Computed values

Compound & Space group & Method & Result \\
\hline
tetragonal Ir$_{2}$Pt intermetallic & I4/mmm & DFT-r2SCAN & electrons per atom (filled shells, Ir 5d) 7.8; band centre from the Fermi level (filled shells, Ir 5d) -3.95 eV; electrons per atom (filled shells, Pt 5d) 8.9; band centre from the Fermi level (filled shells, Pt 5d) -4.06 eV \\
FrCuCoS2 & I-4m2 & DFT-r2SCAN & electrons per atom (filled shells, Cu 3d) 9.7; band centre from the valence band top (filled shells, Cu 3d) -2.20 eV; electrons per atom (filled shells, Co 3d) 7.5; band centre from the valence band top (filled shells, Co 3d) -2.70 eV; electrons per atom (filled shells, S 3p) 5.1; band centre from the valence band top (filled shells, S 3p) -3.85 eV \\